First-principles data

Q: What does GGA-PBEsol give for Bi$_{4}$P$_{2}$Te$_{5}$Se (#156) (ε$_{biax}$ = +2% in the (10$\bar{1}$0) plane)?
A: The cell volume per atom is 29.7 Å^3/atom.